{"compound": "Ca3RhZn", "space_group": "Pmmn", "method": "DFT (r2SCAN)", "plasma frequency [eV]": 3.75, "rms Fermi velocity [×10⁵ m/s]": 5.31, "resistivity times mean free path [×10⁻¹⁶ Ω m²]": 19.7, "lowest plasma frequency [eV]": 2.80, "highest plasma frequency [eV]": 4.57, "resistivity times mean free path along best axis [×10⁻¹⁶ Ω m²]": 14.3}
{"compound": "SrRhC2", "space_group": "Amm2, No. 38", "method": "DFT (r2SCAN)", "plasma frequency [eV]": 3.38, "rms Fermi velocity [×10⁵ m/s]": 5.65, "resistivity times mean free path [×10⁻¹⁶ Ω m²]": 24.8, "lowest plasma frequency [eV]": 0.30, "highest plasma frequency [eV]": 4.36, "resistivity times mean free path along best axis [×10⁻¹⁶ Ω m²]": 16.0}
{"compound": "Y2Rh3IrGe4", "space_group": "P-4m2, No. 115", "method": "DFT (r2SCAN)", "plasma frequency [eV]": 3.89, "rms Fermi velocity [×10⁵ m/s]": 4.63, "resistivity times mean free path [×10⁻¹⁶ Ω m²]": 18.0, "lowest plasma frequency [eV]": 3.43, "highest plasma frequency [eV]": 4.68, "resistivity times mean free path along best axis [×10⁻¹⁶ Ω m²]": 14.0}
{"compound": "WAl4", "space_group": "Cm", "method": "DFT (r2SCAN)", "plasma frequency [eV]": 2.24, "rms Fermi velocity [×10⁵ m/s]": 3.03, "resistivity times mean free path [×10⁻¹⁶ Ω m²]": 34.5, "lowest plasma frequency [eV]": 1.32, "highest plasma frequency [eV]": 3.02, "resistivity times mean free path along best axis [×10⁻¹⁶ Ω m²]": 20.3}
{"compound": "Hf2TiPt9", "space_group": "P4/mmm, No. 123", "method": "DFT (r2SCAN)", "plasma frequency [eV]": 1.97, "rms Fermi velocity [×10⁵ m/s]": 4.13, "resistivity times mean free path [×10⁻¹⁶ Ω m²]": 68.8, "lowest plasma frequency [eV]": 1.73, "highest plasma frequency [eV]": 2.09, "resistivity times mean free path along best axis [×10⁻¹⁶ Ω m²]": 66.4}
{"compound": "HfZr2CoCu2Al3", "space_group": "Amm2, No. 38", "method": "DFT (r2SCAN)", "plasma frequency [eV]": 2.70, "rms Fermi velocity [×10⁵ m/s]": 2.57, "resistivity times mean free path [×10⁻¹⁶ Ω m²]": 18.9, "lowest plasma frequency [eV]": 2.34, "highest plasma frequency [eV]": 3.28, "resistivity times mean free path along best axis [×10⁻¹⁶ Ω m²]": 14.2}
{"compound": "Sc3Ni8Al", "space_group": "R3m, No. 160", "method": "DFT (r2SCAN)", "plasma frequency [eV]": 2.92, "rms Fermi velocity [×10⁵ m/s]": 2.28, "resistivity times mean free path [×10⁻¹⁶ Ω m²]": 13.7, "lowest plasma frequency [eV]": 2.57, "highest plasma frequency [eV]": 3.09, "resistivity times mean free path along best axis [×10⁻¹⁶ Ω m²]": 12.5}
{"compound": "HfTiMoRh", "space_group": "F-43m, No. 216", "method": "DFT (r2SCAN)", "plasma frequency [eV]": 5.07, "rms Fermi velocity [×10⁵ m/s]": 4.66, "resistivity times mean free path [×10⁻¹⁶ Ω m²]": 10.2}
{"compound": "Ca2Y2Zn3", "space_group": "R-3m, No. 166", "method": "DFT (r2SCAN)", "plasma frequency [eV]": 2.06, "rms Fermi velocity [×10⁵ m/s]": 3.23, "resistivity times mean free path [×10⁻¹⁶ Ω m²]": 41.5, "lowest plasma frequency [eV]": 1.88, "highest plasma frequency [eV]": 2.15, "resistivity times mean free path along best axis [×10⁻¹⁶ Ω m²]": 37.2}
{"compound": "PdAu4Zn", "space_group": "C2/m", "method": "DFT (r2SCAN)", "plasma frequency [eV]": 7.16, "rms Fermi velocity [×10⁵ m/s]": 10.3, "resistivity times mean free path [×10⁻¹⁶ Ω m²]": 10.2, "lowest plasma frequency [eV]": 6.72, "highest plasma frequency [eV]": 7.41, "resistivity times mean free path along best axis [×10⁻¹⁶ Ω m²]": 9.47}
{"compound": "Sr2AuZn4Si3", "space_group": "P-4m2, No. 115", "method": "DFT (r2SCAN)", "plasma frequency [eV]": 4.42, "rms Fermi velocity [×10⁵ m/s]": 7.44, "resistivity times mean free path [×10⁻¹⁶ Ω m²]": 19.9, "lowest plasma frequency [eV]": 2.65, "highest plasma frequency [eV]": 5.08, "resistivity times mean free path along best axis [×10⁻¹⁶ Ω m²]": 15.2}
{"compound": "PdIn6Sn2", "space_group": "Amm2, No. 38", "method": "DFT (r2SCAN)", "plasma frequency [eV]": 5.64, "rms Fermi velocity [×10⁵ m/s]": 8.34, "resistivity times mean free path [×10⁻¹⁶ Ω m²]": 13.8, "lowest plasma frequency [eV]": 4.89, "highest plasma frequency [eV]": 6.40, "resistivity times mean free path along best axis [×10⁻¹⁶ Ω m²]": 11.4}
{"compound": "Ca3Co2Ga3", "space_group": "C2/m", "method": "DFT (r2SCAN)", "plasma frequency [eV]": 2.92, "rms Fermi velocity [×10⁵ m/s]": 4.00, "resistivity times mean free path [×10⁻¹⁶ Ω m²]": 25.9, "lowest plasma frequency [eV]": 1.59, "highest plasma frequency [eV]": 4.43, "resistivity times mean free path along best axis [×10⁻¹⁶ Ω m²]": 12.3}
{"compound": "SrCaRh2Zn", "space_group": "Imm2, No. 44", "method": "DFT (r2SCAN)", "plasma frequency [eV]": 3.56, "rms Fermi velocity [×10⁵ m/s]": 5.10, "resistivity times mean free path [×10⁻¹⁶ Ω m²]": 20.9, "lowest plasma frequency [eV]": 2.90, "highest plasma frequency [eV]": 4.03, "resistivity times mean free path along best axis [×10⁻¹⁶ Ω m²]": 16.9}
{"compound": "HfZr2CoRh2Al3", "space_group": "Amm2, No. 38", "method": "DFT (r2SCAN)", "plasma frequency [eV]": 2.66, "rms Fermi velocity [×10⁵ m/s]": 3.04, "resistivity times mean free path [×10⁻¹⁶ Ω m²]": 24.4, "lowest plasma frequency [eV]": 1.97, "highest plasma frequency [eV]": 3.49, "resistivity times mean free path along best axis [×10⁻¹⁶ Ω m²]": 17.2}
{"compound": "Cr2NiRh", "space_group": "P4/mmm, No. 123", "method": "DFT (r2SCAN)", "plasma frequency [eV]": 5.21, "rms Fermi velocity [×10⁵ m/s]": 3.92, "resistivity times mean free path [×10⁻¹⁶ Ω m²]": 7.58, "lowest plasma frequency [eV]": 5.06, "highest plasma frequency [eV]": 5.50, "resistivity times mean free path along best axis [×10⁻¹⁶ Ω m²]": 6.81}
{"compound": "Sc4AuC2", "space_group": "Cmcm, No. 63", "method": "DFT (r2SCAN)", "plasma frequency [eV]": 1.75, "rms Fermi velocity [×10⁵ m/s]": 1.88, "resistivity times mean free path [×10⁻¹⁶ Ω m²]": 35.0, "lowest plasma frequency [eV]": 1.08, "highest plasma frequency [eV]": 2.50, "resistivity times mean free path along best axis [×10⁻¹⁶ Ω m²]": 20.8}
{"compound": "Sb3Te2Se2", "space_group": "C2/m, No. 12", "method": "r2SCAN+rVV10", "plasma frequency [eV]": 4.35, "rms Fermi velocity [×10⁵ m/s]": 7.48, "resistivity times mean free path [×10⁻¹⁶ Ω m²]": 21.8, "lowest plasma frequency [eV]": 2.85, "highest plasma frequency [eV]": 5.48, "resistivity times mean free path along best axis [×10⁻¹⁶ Ω m²]": 14.9}
{"compound": "Sr2AgAl4Ge3", "space_group": "P-4m2, No. 115", "method": "DFT (r2SCAN)", "plasma frequency [eV]": 4.12, "rms Fermi velocity [×10⁵ m/s]": 6.82, "resistivity times mean free path [×10⁻¹⁶ Ω m²]": 22.8, "lowest plasma frequency [eV]": 1.36, "highest plasma frequency [eV]": 4.95, "resistivity times mean free path along best axis [×10⁻¹⁶ Ω m²]": 16.3}
{"compound": "BiSnIrO6", "space_group": "P-31c, No. 163", "method": "DFT (r2SCAN)", "plasma frequency [eV]": 1.28, "rms Fermi velocity [×10⁵ m/s]": 1.53, "resistivity times mean free path [×10⁻¹⁶ Ω m²]": 50.7, "spin polarisation of current [%]": -96}
{"compound": "Y3Ag3SnSe8", "space_group": "R-3m", "method": "r2SCAN+rVV10", "plasma frequency [eV]": 0.45, "rms Fermi velocity [×10⁵ m/s]": 2.15, "resistivity times mean free path [×10⁻¹⁶ Ω m²]": 603, "lowest plasma frequency [eV]": 0.36, "highest plasma frequency [eV]": 0.48, "resistivity times mean free path along best axis [×10⁻¹⁶ Ω m²]": 552}
{"compound": "Rb2YOsO6", "space_group": "Fm-3m", "method": "DFT (r2SCAN)", "plasma frequency [eV]": 1.80, "rms Fermi velocity [×10⁵ m/s]": 2.20, "resistivity times mean free path [×10⁻¹⁶ Ω m²]": 35.8}
{"compound": "ScAuAl2", "space_group": "Cmcm, No. 63", "method": "DFT (r2SCAN)", "plasma frequency [eV]": 4.55, "rms Fermi velocity [×10⁵ m/s]": 5.56, "resistivity times mean free path [×10⁻¹⁶ Ω m²]": 14.8, "lowest plasma frequency [eV]": 2.90, "highest plasma frequency [eV]": 5.77, "resistivity times mean free path along best axis [×10⁻¹⁶ Ω m²]": 10.2}
{"compound": "SrIn4", "space_group": "C2/m, No. 12", "method": "DFT (r2SCAN)", "plasma frequency [eV]": 3.87, "rms Fermi velocity [×10⁵ m/s]": 7.24, "resistivity times mean free path [×10⁻¹⁶ Ω m²]": 25.4, "lowest plasma frequency [eV]": 2.75, "highest plasma frequency [eV]": 4.43, "resistivity times mean free path along best axis [×10⁻¹⁶ Ω m²]": 19.6}